DFT results

The etch step (*Si)SiH2(OH) → *Si(OH) + SiH2(g) (SiH2 leaving) on H-terminated Si(111) with one H per top-layer Si atom (1.15 nm² cell) was studied in r2SCAN+rVV10 (remark: this method missed its lab check on desorption; a structure isn't fully relaxed), where its ΔE to the separated products equals 3.08 eV.

Within optB88-vdW//rev-vdW-DF2, the dissociation of adsorbed CHOH into adsorbed CH and OH on Ni/Si-terminated NiSi(010) (lattice parameters b < a < c) (remark: not checked against measurements) is found to have a ΔE_rxn (species adsorbed separately) of -1.38 eV.

Within optB88-vdW//rev-vdW-DF2, the reaction TiBr2* + H* → TiBr* + HBr* on Al-terminated Al3Ti(110) (remark: this method puts whole depositions too far uphill; the program warned about an electronic state) is found to have a ΔE_rxn (species adsorbed separately) of 2.03 eV.

the dissociation of adsorbed cyclo[CH(SiI2)CHCHCHCH] into adsorbed Cp and SiI2 on Si-terminated RhSi(011) (MnP structure, axes b < a < c) was studied in rev-vdW-DF2 (remark: not checked against measurements), where its ΔE_rxn (species adsorbed separately) equals 0.71 eV.

The reaction [C5HF6O2]* + HfCp(NMe2)3 → NMe2* + [C5HF6O2]Hf(C5H5)(NMe2)2 (HfCp(NMe2)3 = (cyclopentadienyl)tris(dimethylamido)hafnium) at a full inhibitor layer of hexafluoroacetylacetone (enol) (bound by Hhfac + NH2* → C5HO2F6* + NH3; 1.7 per nm²), less one molecule per cell, on a-Si3N4 slab terminated by NH2 (4.3 nm⁻²) and NH (4.3 nm⁻²) (1.16 nm² cell) was studied in HSE06-D3(BJ)//r2SCAN+rVV10 (remark: not checked against measurements; its edge-sharing tetrahedra may be unusually reactive; one patch of a glass that a learned potential made; other bonds change too; the slab has a lower form), where its energy change of reaction from isolated reactants to adsorbed products equals -1.62 eV and its reaction energy between isolated reactants and isolated products equals -0.68 eV.

Within r2SCAN+rVV10, the reaction W(CO)6 → W(CO)5* + CO on a-SiO2 with an OH site density of 4.1 sites/nm² (1.45 nm² cell) (remark: not checked against measurements; one patch of a glass that a learned potential made; the slab has a lower form) is found to have an energy change of reaction from isolated reactants to adsorbed products of 0.30 eV, a reaction energy between isolated reactants and isolated products of 0.41 eV and an energy cost of desorbing the volatile by-product of 0.11 eV.

Within RPBE//rev-vdW-DF2, the dissociation of adsorbed CH3CHCHCH2 into adsorbed CH2CHCHCH2 and H on Rh(111) (remark: not checked against measurements) is found to have a ΔE_rxn (species adsorbed separately) of -0.04 eV.

The etch step *AlCl + *OH + HF(g) + HF(g) → *AlCl-F + HF(g) + H2O(g) (HF turning OH into H2O, with a second HF as the proton's relay) on surface-chlorinated α-Al2O3(0001) with terminal Cl and bridging OH coverages of 5.1 and 5.1 nm⁻², respectively (1.37 nm² cell) was studied in RPBE//r2SCAN+rVV10 (remark: not checked against measurements; the product is barely a minimum), where its adsorbed product complex energy with respect to the isolated reactants equals 1.24 eV.